According to ωB97M-V/SMD//B3LYP-D4, the second transition state in the aqueous cleavage of the B-O bond of B(OH)2-OSi(OH)3 (a cluster model of borosilicate glass) by water (4 further explicit waters, in pure water, associative path; at this point: H transfer) has a B-O Wiberg bond order (bond to the leaving group) of 0.77, an intrinsic atomic orbital charge on the central B of 0.89 e and an intrinsic atomic orbital charge on the leaving O of -0.89 e.
At the harmonic transition-state theory on r2SCAN+rVV10//rev-vdW-DF2 level, the SiH₂Cl₂* → SiHCl₂* + H* step on Co/Si-terminated CoSi(100) carrying 2.6 preadsorbed acetylacetonate (acac) ligands per nm² (1.56 nm² cell, acac: acetylacetonate) (remark: the same calculation in rev-vdW-DF2 missed its lab check on clean surfaces' barriers; the slab's lower magnetic state isn't used) shows a log10 of the backward rate constant in s⁻¹ (300 °C, per site at unit coverages) of 5.4.
According to PBEsol on HSE06 geometries, Si on Hf's site next to Zr on Hf's site in monoclinic HfO2 in P21/c (charge +1, spin 1/2, about C1 symmetry, nucleus: O with 3 Hf at 2.04 to 2.14 Å, 2.7 Å from the atom with the most spin) has an isotropic ¹⁷O hyperfine coupling a of -4.74 MHz, an axial ¹⁷O hyperfine coupling b (A∥ = a + 2b) of -7.69 MHz, a quadrupole coupling eQVzz/h of ¹⁷O of 0.42 MHz and a net spin on the atom (in its Voronoi cell) of 0.049 electrons.
At the B3LYP-D4/C-PCM level, the first saddle point on the reaction path for Si–O bond rupture by HF in water-solvated Si(OH)₂F-OSi(OH)₃ (cluster model for SiO₂) (2 further explicit waters, etchant at 1 mol/L, associative path; at this point: Si-F forms and H transfer) shows a Si-O distance (bond to the leaving group) of 1.631 Å, a magnitude of the imaginary frequency of 207 cm-1, a Si-F distance (forming bond) of 2.158 Å and an angle between the forming bond and the bond to the leaving group of 85 degrees.
According to r2SCAN+rVV10//rev-vdW-DF2, the reaction TiCpCl3* → TiCpCl2* + Cl* on Si-terminated C54-TiSi2(111) precovered with 17.6 Ti per nm² (1.36 nm² cell) (remark: the same calculation in rev-vdW-DF2 missed its lab check on clean surfaces' barriers; it binds differently on the clean surface) has an energy of the transition state less that on the clean surface, both relative to the gas of -4.40 eV.
According to HSE06 hybrid DFT, defect complex of an oxygen vacancy and an added hydrogen atom near the a-ZrO₂/a-Al₂O₃ heterointerface (0.6 Å deep in a-ZrO₂, measured from interface 1) (remark: one site in one model; a metastable level; the passivant doesn't stay bonded at the defect; a nearby site is lower; a lower state of another sort isn't counted; includes a wider rearrangement of the stack; its depth differs with its charge; this method missed its lab check) has a transition level above valence band of amorphous ZrO2 (+3/+2) of 4.02 eV and a transition level above valence band of amorphous ZrO2 (+2/+1) of 1.95 eV.
According to r2SCAN ΔSCF on r2SCAN+rVV10 geometries, an F atom (in F6Mo; bonded to Mo; one of 3 alike) of reacted MoF6 (turned into F6MoO (with O from the slab, on Zn)) on hydroxylated ZnO(101̄0) surface of wurtzite with 3.0 terminal OH, 3.0 bridging OH and 3.0 H₂O molecules per nm² (adsorption density 0.75 nm⁻²) (remark: not checked against measurements; other products may be lower) has a core-level F 1s binding-energy shift (relative to F bonded to Mo in gaseous MoF6) of -3.92 eV, an initial-state part of the F 1s shift (relative to F bonded to Mo in gaseous MoF6) of -2.85 eV and a final-state (screening) part of the F 1s shift (relative to F bonded to Mo in gaseous MoF6) of -1.07 eV.
At the r2SCAN+rVV10 level, a Cl atom (in Cl4W; bonded to W, and to 2 Ru of the surface; Cl-W 2.75 Å, Cl-surface Ru 2.52 Å) of reacted WCl6 (split into Cl4W (on O and Ru) and 2 × Cl (on Ru)) on (0001) face of ruthenium with 25% of its hcp hollows filled by oxygen in a 2×2 superstructure (adsorption density 0.99 nm⁻²) (remark: other products may be lower) shows a height above the adsorbate-free surface's top heavy atom of 1.0 Å.
At the r2SCAN+rVV10 level, Ba-doped polar orthorhombic Hf₀.₅Zr₀.₅O₂ (Pca2₁) with Ba on 3.12% of cation sites and charge-compensating vacancies on 1.56% of O sites ((001) epitaxial film, biaxial strain of 0%, alloy modelled by one Zr₁₆Hf₁₅BaO₆₃ SQS, spatially uniform switching via a tetragonal structure) (remark: this method missed its lab check; the tetragonal structure is no minimum here, so the path may pass by others; real films switch at far lower fields) shows an intrinsic coercive field from the path's steepest slope (forward) of 12.6 MV/cm and an intrinsic coercive field from the path's steepest slope (backward) of 5.5 MV/cm.
At the PBEsol on rescaled r2SCAN geometries level, the Mn-F complex (substitutional Mn and off-center substitutional F on two Co sites) in Co in Fm3̄m (supercell of 108 sites, pair distance 4.25 Å, ideal sites 3.51 Å apart, no shared host neighbours, F with 4 neighbouring Co) (remark: the same calculation in r2SCAN missed its lab check on indium's pairs in Cu and Ag; may include binding to the vacancy beside F) shows a binding energy (positive if they attract) of -0.018 eV.
According to HSE06 hybrid DFT, Mg on Ge's site in α-quartz GeO2 in P3121 (charge +2, spin 2, about C1 symmetry, nucleus: Ge with 4 O at 1.74 to 1.80 Å, 1.8 Å from the atom with the most spin) (remark: a lower, rearranged state exists; the ground state is unsure; the isotropic part lacks core polarization) has an isotropic ⁷³Ge hyperfine coupling a of 6.12 MHz and an axial ⁷³Ge hyperfine coupling b (A∥ = a + 2b) of 0.05 MHz.
According to HSE06-D3(BJ)//r2SCAN+rVV10 with a ωB97M-V cluster correction, the reaction O-Si(SiCl3)Cl2* + Me2NNH2 → O-Si(SiCl3)Cl(NHNMe2)* + HCl (co-reactant's ligand exchange; following O-H* + Si2Cl6 → O-Si(SiCl3)Cl2* + HCl; the grafted Si is bonded to one O of the surface; SiCl3 = trichlorosilyl) on hydroxylated α-cristobalite SiO₂(101) (single silanols, 4.9 OH/nm²) (1.63 nm² supercell) (remark: not checked against measurements) has an adsorption energy before reaction (negative if bound) of -0.89 eV, a reaction energy (from the separated reactants to the separated products) of -0.04 eV, a reaction energy (from the separated reactants to the adsorbed products, before desorption) of -0.37 eV and a desorption energy of the gaseous product of 0.33 eV.